Simulation summary

Calculations on tetragonal C2NbTa (I4_1/amd) with OFR2 yield a D(E) averaged from about 0.2 eV below to about 0.2 eV above E_F of 0.348 states/eV per atom.
Calculations on MgNi5 (Cmmm) with SOGGA yield a D(E) averaged from about 0.2 eV below to about 0.2 eV above E_F of 1.323 states/eV per atom, a spin polarization near the Fermi level of -63.50 % and a highest spin magnetic moment among all atomic sites of 0.435 μ_B.
Calculations on a (0 1 0)-oriented surface of orthorhombic BaIn5Rh2 (Immm) (slab thickness = 15.6 Å) with r²SCAN yield a D(E) averaged from about 0.2 eV below to about 0.2 eV above E_F of 0.508 states/eV per atom.
Calculations on a (001) film of V2W5 (about 14 Å thick ({310} on the underlying cubic axes)) with r²SCAN yield a D(E) averaged from about 0.2 eV below to about 0.2 eV above E_F of 0.615 states/eV per atom.
With WC, we obtain for a (100)-oriented film of Al3Ti2Zn (about 8 Å thick, orientation given in the ordered crystal's axes, with gallium in place of the outermost aluminum) a D(E) averaged from about 0.2 eV below to about 0.2 eV above E_F of 0.635 states/eV per atom.
With LDA, we obtain for a (1 1 0)-oriented surface of cubic CrNb (Pm-3m) (slab thickness = 4.3 Å) a D(E) averaged from about 0.2 eV below to about 0.2 eV above E_F of 1.502 states/eV per atom, a spin polarization near the Fermi level of -1.76 % and a highest spin magnetic moment among all atomic sites of 1.581 μ_B.
Calculations on a (0001)-oriented film of AgRu2Y4 (~8 Å thick, indexed on the ordered crystal's axes) with PBEsol yield a D(E) averaged from about 0.2 eV below to about 0.2 eV above E_F of 0.567 states/eV per atom.
With HSE06+D3(BJ), we obtain for trigonal As2CuSe (P3m1) a D(E) averaged from about 0.2 eV below to about 0.2 eV above E_F of 0.320 states/eV per atom and a mean Fermi speed of 6.716 10⁵ m/s.
With vdW-DF2, we obtain for the (110) surface of WRhPt (I4mm) (7.8 Å film) a D(E) averaged from about 0.2 eV below to about 0.2 eV above E_F of 1.008 states/eV per atom.
Calculations on a (1 1 0)-oriented surface of tetragonal AlCu2Ta (P4/mmm) (slab thickness = 10.1 Å) with r²SCAN yield a D(E) averaged from about 0.2 eV below to about 0.2 eV above E_F of 0.550 states/eV per atom.
With LDA, we obtain for a (1 1 0)-oriented surface of tetragonal Co2SiZn (P4/mmm) (slab thickness = 15.2 Å) a D(E) averaged from about 0.2 eV below to about 0.2 eV above E_F of 0.665 states/eV per atom.
With HISS, we obtain for a (0 0 1)-oriented surface of tetragonal InTi8 (I4/mmm) (slab thickness = 3.9 Å) a D(E) averaged from about 0.2 eV below to about 0.2 eV above E_F of 0.545 states/eV per atom.
With r²SCAN+SOC, we obtain for a (1 0 0)-oriented surface of monoclinic NbPd2Pt4 (C2/m) (slab thickness = 8.7 Å) a D(E) averaged from about 0.2 eV below to about 0.2 eV above E_F of 0.832 states/eV per atom.
With BEEF-vdW, we obtain for the (100) surface of Ir3Co (Imm2) (6.7 Å film) a D(E) averaged from about 0.2 eV below to about 0.2 eV above E_F of 1.593 states/eV per atom, a spin polarization near the Fermi level of -10.54 % and a highest spin magnetic moment among all atomic sites of 1.765 μ_B.
With SCAN+rVV10, we obtain for a (10-10)-oriented surface of hexagonal In3PdRh2Y3 (P-62m) (slab thickness = 6.5 Å) a D(E) averaged from about 0.2 eV below to about 0.2 eV above E_F of 0.671 states/eV per atom.
With vdW-DF-C09, we obtain for cubic palladium (Pd) (Fm-3m) a D(E) averaged from about 0.2 eV below to about 0.2 eV above E_F of 2.283 states/eV per atom and a mean Fermi speed of 2.807 10⁵ m/s.